In-Ga-O in the amorphous phase (In:Ga at. ratio 3:1), In atom (neighbours O at 2.02, 2.10, 2.16, 2.21 and 2.28 Å; nearest metal In at 2.97 Å; 4.62 Å from the defect) at an O vacancy (charge +1; the missing O was bonded to 2 In and 1 Ga; nearest metals Ga at 1.8 Å, In at 2.5 Å, In at 2.6 Å, Ga at 2.9 Å and In at 3.6 Å); HSE06 on r2SCAN geometries (remark: not checked against measurements; a learned potential made the glass; it may ionize in a larger cell; this method's Ga and In couplings were 30 to 70% too small in two measured radicals; the isotropic part lacks core polarization; this form is never the stable one in HSE06); A_iso(¹¹⁵In) 83.7 MHz; ¹¹⁵In HFCC (smallest-magnitude principal component) 82.3 MHz; principal hyperfine parameter Aii of ¹¹⁵In (second largest in magnitude) 82.5 MHz; ¹¹⁵In A-tensor principal value (largest by absolute value) 86.5 MHz
tetragonal (P42/nmc) HfO2 with Ti on 6.25% of the cation sites, clamped to the polar phase's (001) plane at 0% biaxial strain, in its own lowest orientation, one quasi-random Hf30Ti2O64 cell; DFT (LDA) (remark: the same calculation in r2SCAN+rVV10 missed its lab check; the tetragonal cell is distorted, and is tetragonal only on average); mean strain-clamped static permittivity, electronic plus ionic 31.2; static permittivity normal to the film at fixed strain, with its fourfold axis in the film's plane 38.1; smallest principal component of the clamped static dielectric tensor 19.5; intermediate principal component of the static permittivity tensor (clamped) 34.8; maximum principal static dielectric constant, strain-clamped 39.2
one V atom on free-standing monolayer 1H-MoS2 with one Mo vacancy, at the transition state for passing through; r2SCAN+rVV10; normal distance to the central plane of the 2D layer 1.89 Å; Bader charge on the V atom 1.36 e; Hirshfeld atomic spin moment, V 2.06 μ_B; total spin magnetic moment 1 μ_B; shortest V–S distance d_min 2.20 Å; energy cost of deforming the sheet 0.64 eV
Ga dangling bond (backed by three As) with added H near the interface of HfO2 on GaAs(110), 0.9 Å into GaAs from interface 2, bottom GaAs (110) face / HfO2; HISS (remark: one site in one model; shallow levels aren't counted; a lower structure may be missing); stable charge from the valence band maximum to the conduction band minimum of GaAs 0.00 e
the reaction Ir(cyclo[C(CH2)CHCHCHCH])* → Ir* + cyclo[C(CH2)CHCHCHCH]* on Ir(111); harmonic transition-state theory on rev-vdW-DF2 (remark: this method missed its lab check on barriers); lg(k_fwd/s⁻¹) at 200 °C 1.9; lg(k_fwd/s⁻¹) at 300 °C 3.6; lg(k_fwd/s⁻¹) at 400 °C 4.7; log10 of the reverse reaction rate per site in s⁻¹ at unit coverages and 300 °C 4.9
isolated neutral Os–Au atom pair, lowest of the calculated electronic states; scalar-relativistic r2SCAN; ΔE from the lowest to the next-lowest electronic configuration found at R = 1.8 Å 0.37 eV; ΔE from the lowest to the next-lowest electronic configuration found at R = 2.2 Å 0.16 eV; ΔE from the lowest to the next-lowest electronic configuration found at R = 2.4 Å 0.20 eV
complexation equilibrium [GeCl3(OH)] + H⁺ + Cl⁻ ⇌ [GeCl4] + H2O in aqueous medium; PBE0-D3(BJ)/SMD//B3LYP-D4 with no outer waters and a literature proton hydration energy (remark: not checked against measurements, and ωB97M-V/SMD's mean absolute error on binding constants is 8.1 log units); log_10 K (25 °C) 3.5
pseudomorphic Cu/Al(100), 1 ML thick; r2SCAN+rVV10; electron work function 4.33 eV; nearest-neighbor distance from the first layer to substrate Al 2.49 Å; absolute Hirshfeld spin moment per atom of the top layer 0.00 μ_B; d-band centre of the outermost atomic layer, referenced to the Fermi energy -3.15 eV